First-principles data

compound; space group; case; functional; remark; formation energy [eV]
WMo3Se2Te6; Cm; neutral Se-on-Te antisite (SeTe) (site 4 of 6), relative to the pure elements, supercell of 24 atoms; rVV10; -; -0.58
MgScCuZn; F-43m; neutral Zn-on-Cu antisite, 32-atom cell, from the pure elements; PET-OMAD-S (machine-learned potential); -; -0.22
HfV2P; Cmcm; neutral interstitial B (B_{i}), relative to the pure elements, supercell of 24 atoms; DFT-LDA; doubtful: it includes the strain energy of another functional's geometry; -0.53
Nb4SiC2; Cmcm; neutral Nb vacancy (4-fold site), 42-atom cell, from the pure elements; DFT (PBEsol); -; 4.70
ScRhCoIn; F-43m; neutral Sc vacancy, 32-atom cell, from the pure elements; HSE06 hybrid DFT; doubtful: it includes the strain energy of another functional's geometry; 4.66
SrScPt2In; I-4m2; neutral Sc vacancy, 25-atom cell, from the pure elements; HSE06 hybrid DFT; doubtful: it includes the strain energy of another functional's geometry; 2.09
InAl2N3; R3; neutral Al-on-In antisite (AlIn) (site 2 of 2), relative to the pure elements, supercell of 24 atoms; BLYP; doubtful: it includes the strain energy of another functional's geometry; -4.42
VNi2Al3; P4/mmm; neutral missing Al atom (Va_{Al}) (14-fold site), relative to the pure elements, supercell of 24 atoms; PET-MAD-S 1.6 (machine-learned potential); -; 2.25
TaRuPt2; P4/mmm; neutral interstitial O (O_{i}), relative to the pure elements, supercell of 32 atoms; MACE-MPA-0 (machine-learned potential); -; 0.01
MgSc4ZnO8; R3m; neutral Sc vacancy (6-fold site), 28-atom cell, from the pure elements; r2SCAN+D3(BJ)-ATM; -; 13.70
Ga3Al4P6As; R3m; neutral Ga-on-Al antisite (site 3 of 4), 56-atom cell, from the pure elements; SevenNet-0 (machine-learned potential); -; 0.46
Zr3Pt2AuAl3; P31m; neutral missing Au atom (VAu), relative to the pure elements, supercell of 54 atoms; r2SCAN meta-GGA; -; 2.72
Hf2Cr3Al; R-3m; neutral Al-on-Hf antisite (AlHf), relative to the pure elements, supercell of 24 atoms; r2SCAN meta-GGA; -; 0.36
IrCo7; Fm-3m; neutral missing Co atom (VCo) (next to 12 Co), iridium-rich, 32 atoms/cell; DFT (PBEsol); -; 1.96
In4Ga2P3Sb3; C2; neutral Ga-on-P antisite (next to 1 Ga and 3 In), 24-atom cell, from the pure elements; HSE06 hybrid DFT; doubtful: it includes the strain energy of another functional's geometry; 1.83
PdSnS4; C2/m; neutral native S interstitial (S_{i}), relative to the pure elements, supercell of 36 atoms; HSE06+D3(BJ); doubtful: it includes the strain energy of another functional's geometry; 1.12
Ge7Si; Pm; neutral Si-on-Ge antisite (SiGe) (site 6 of 7), silicon-rich, 32 atoms/cell; DFT (PBEsol); -; 0.05
YGaAl2; P4/mmm; neutral missing Ga atom (VGa), relative to the pure elements, supercell of 32 atoms; DFT (PBEsol); -; 1.72
Sc6GeAs2Te3; P-1; neutral Sc vacancy (next to 3 As and 3 Te), 36-atom cell, from the pure elements; optB88-vdW; doubtful: it includes the strain energy of another functional's geometry; 2.14
LaScNi2Ga2; P-3m1; neutral missing Sc atom (VSc), relative to the pure elements, supercell of 24 atoms; HSE06 hybrid DFT; doubtful: it includes the strain energy of another functional's geometry; 2.80
kieserite-type H2NiSeO5; -; neutral missing O atom (VO) (next to 2 H), relative to the pure elements, supercell of 36 atoms; MS-B86bl; doubtful: it includes the strain energy of another functional's geometry; 3.56
Nb3CrAl2C2; P3m1; neutral Al-on-Nb antisite (AlNb) (site 3 of 3), relative to the pure elements, supercell of 32 atoms; DFT (PBEsol); -; 1.57
HfZrCN; P4mm; neutral N-on-C antisite (NC) (next to 4 Hf and 2 Zr), relative to the pure elements, supercell of 48 atoms; PET-OMat-S (machine-learned potential); -; -1.74
ZrPtIn; F-43m; neutral Pt-on-In antisite, 24-atom cell, from the pure elements; r2SCAN meta-GGA; -; 0.54
Sc2MnAgC; P4/mmm; neutral missing Ag atom (VAg), relative to the pure elements, supercell of 30 atoms; r2SCAN meta-GGA; not the ground state; 1.93
LiTcF6; Fm-3m; neutral Li-on-Tc antisite (LiTc), relative to the pure elements, supercell of 32 atoms; PET-MAD-S 1.6 (machine-learned potential); -; 8.57
MgSc14Hf; P4/mmm; neutral missing Sc atom (VSc) (site 1 of 5), relative to the pure elements, supercell of 32 atoms; r2SCAN+SOC; doubtful: it includes the strain energy of another functional's geometry; 1.86
AgIn3As2Se2; P-4m2; neutral As vacancy, 32-atom cell, from the pure elements; HSE06 hybrid DFT; -; 3.00
Cd3B2O6; P-1; neutral O vacancy (site 2 of 6), 44-atom cell, from the pure elements; MACE-MPA-0 (machine-learned potential); -; 4.41
MgY2Ag; Fm-3m; neutral Mg-on-Ag antisite (MgAg), relative to the pure elements, supercell of 32 atoms; PET-OMat-S (machine-learned potential); -; 0.32
Mg3Ag7Ga2; I4/mmm; neutral missing Mg atom (VMg) (14-fold site), relative to the pure elements, supercell of 24 atoms; DFT (PBEsol); -; 1.16
HfNiCuIn; P-3m1; neutral Hf-on-Cu antisite (HfCu), relative to the pure elements, supercell of 32 atoms; r2SCAN+rVV10; -; 2.25